Computed values

Within r2SCAN+rVV10, the reaction C8H20NSi* + H2O → SiMe2(nBu)(NMe2) + OH* at a full inhibitor layer of butyl(dimethylamino)dimethylsilane (bound by SiMe2(nBu)(NMe2) → SiC8H20N* + ½ H2; 1.9 per nm²) on clean Ru(0001) (1.57 nm² surface unit cell) is found to have a H–C separation at the saddle point for the bond that forms of 1.37 angstrom, an O–H separation at the saddle point for the bond that breaks of 1.29 angstrom, a C-Ru interatomic distance at the TS geometry (min. of 3 bonds broken in the reaction) of 2.45 angstrom, a longest of the 3 scissile C–Ru bond lengths in the TS geometry of 3.33 angstrom, a N–Ru separation at the saddle point for the bond that breaks of 2.34 angstrom and a lower bound on the magnitude of the imaginary vibrational frequency at the transition state of 1337 cm⁻¹.
The reaction N-H* + Ru(PhEt)(Et-chd) → N-Ru(PhEt)(Et-chd·H)* (Ru(PhEt)(Et-chd) = (1-ethyl-1,4-cyclohexadiene)(ethylbenzene)ruthenium) on amorphous Si2N2O surface model with NH2, OH and NH groups at respective areal densities of 1.7, 3.4 and 3.4 nm⁻² (1.18 nm² surface unit cell) was studied in r2SCAN+rVV10 (remark: one patch of a glass that a learned potential made; the slab has a lower form), where its H–C separation at the saddle point for the bond that forms equals 1.12 angstrom, its Ru–N separation at the saddle point for the bond that forms equals 3.23 angstrom, its N–H separation at the saddle point for the bond that breaks equals 2.11 angstrom and its lower bound on the magnitude of the imaginary vibrational frequency at the transition state equals 216 cm⁻¹.
The reaction Ru(dmpd)* + H2 → RuH* + Hdmpd on amorphous WO3 with 4.1 OH per nm² (a model of tungsten's native oxide), carrying the product of O-H* + Ru(dmpd)2 → O-Ru(dmpd)* + Hdmpd (1.46 nm² surface unit cell) was studied in r2SCAN+rVV10 (remark: one patch of a glass that a learned potential made; the precursor's own reaction is doubtful), where its H–C separation at the saddle point for the bond that forms equals 1.63 angstrom, its Ru–H separation at the saddle point for the bond that forms equals 1.61 angstrom, its transition-state distance of the cleaved H-H bond equals 1.71 angstrom, its Ru-C interatomic distance at the TS geometry (min. of 5 bonds broken in the reaction) equals 2.14 angstrom, its longest of the 5 scissile Ru–C bond lengths in the TS geometry equals 2.27 angstrom and its lower bound on the magnitude of the imaginary vibrational frequency at the transition state equals 593 cm⁻¹.
The reaction Ru(C5H5)(CO)2* + H2 → RuH(CO)2* + CpH on a-Ta2O5 with 4.7 OH nm⁻², bearing O-Ru(C5H5)(CO)2* from O-H* + CpRu(CO)2Et → O-Ru(C5H5)(CO)2* + C2H6 (1.27 nm² surface unit cell) was studied in r2SCAN+rVV10 (remark: one patch of a glass that a learned potential made; the slab has a lower form), where its H–C separation at the saddle point for the bond that forms equals 1.56 angstrom, its Ru–H separation at the saddle point for the bond that forms equals 1.60 angstrom, its transition-state distance of the cleaved H-H bond equals 1.88 angstrom and its lower bound on the magnitude of the imaginary vibrational frequency at the transition state equals 660 cm⁻¹.
Within r2SCAN+rVV10, the reaction O-H* + Mo(PhEt)2 → O-Mo(PhEt)(PhEt·H)* (Mo(PhEt)2 = bis(ethylbenzene)molybdenum) on native oxide of molybdenum, modeled as amorphous MoO3 with 4.1 OH per nm² (1.46 nm² surface unit cell) (remark: one patch of a glass that a learned potential made; other bonds change too) is found to have a H–C separation at the saddle point for the bond that forms of 1.44 angstrom, a Mo–O separation at the saddle point for the bond that forms of 2.08 angstrom, an O–H separation at the saddle point for the bond that breaks of 1.33 angstrom and a lower bound on the magnitude of the imaginary vibrational frequency at the transition state of 1350 cm⁻¹.
The reaction O-H* + HfCp(NMe2)3 → O-Hf(NMe2)3* + CpH (HfCp(NMe2)3 = (cyclopentadienyl)tris(dimethylamido)hafnium) on OH-terminated 4H-SiC(0001) (one OH per surface Si atom) (0.98 nm² surface unit cell) was studied in r2SCAN+rVV10 (remark: on the hexagonally stacked one of this polytype's two terraces; the saddle may be that of another motion), where its H–C separation at the saddle point for the bond that forms equals 1.12 angstrom, its Hf–O separation at the saddle point for the bond that forms equals 3.13 angstrom, its O–H separation at the saddle point for the bond that breaks equals 1.99 angstrom and its lower bound on the magnitude of the imaginary vibrational frequency at the transition state equals 24 cm⁻¹.
The reaction C2H5* + H2 → C2H6 + H* at a full inhibitor layer of iodoethane (bound by EtI → C2H5* + I*; 1.7 per nm²) on bare TiN(100) (1.78 nm² cell) was studied in r2SCAN+rVV10, where its H–C separation at the saddle point for the bond that forms equals 1.51 angstrom, its transition-state distance of the cleaved H-H bond equals 0.95 angstrom, its C–Ti separation at the saddle point for the bond that breaks equals 2.32 angstrom, its lower bound on the magnitude of the imaginary vibrational frequency at the transition state equals 984 cm⁻¹ and its zero-point energy difference between the transition state and the separated reactants equals 0.11 eV.
The reaction N-H* + Y(MeCp)3 → N-Y(MeCp)2* + MeCpH (Y(MeCp)3 = tris(methylcyclopentadienyl)yttrium) on amorphous Si3N4 with 4.3 NH2 and 4.3 NH per nm² (1.16 nm² cell) was studied in r2SCAN+rVV10 (remark: one patch of a glass that a learned potential made; the reference surface relaxed to a lower form; the slab has a lower form), where its H–C separation at the saddle point for the bond that forms equals 1.30 angstrom, its Y–N separation at the saddle point for the bond that forms equals 2.36 angstrom, its N–H separation at the saddle point for the bond that breaks equals 1.52 angstrom, its Y-C interatomic distance at the TS geometry (min. of 5 bonds broken in the reaction) equals 2.80 angstrom, its longest of the 5 scissile Y–C bond lengths in the TS geometry equals 3.21 angstrom and its lower bound on the magnitude of the imaginary vibrational frequency at the transition state equals 843 cm⁻¹.
Within r2SCAN+rVV10, the reaction C5H9O* + H2 → C5H10O + H* at a full inhibitor layer of pivalic acid (bound by tBuCOOH → C5H9O* + O* + ½ H2; 2.6 per nm²) on clean Mo(110) (1.54 nm² surface unit cell) is found to have a H–C separation at the saddle point for the bond that forms of 1.47 angstrom, a transition-state distance of the cleaved H-H bond of 2.25 angstrom, a C-Mo interatomic distance at the TS geometry (min. of 3 bonds broken in the reaction) of 2.25 angstrom, a longest of the 3 scissile C–Mo bond lengths in the TS geometry of 2.49 angstrom, an O-Mo interatomic distance at the TS geometry (min. of 3 bonds broken in the reaction) of 2.19 angstrom and a longest of the 3 scissile O–Mo bond lengths in the TS geometry of 2.32 angstrom.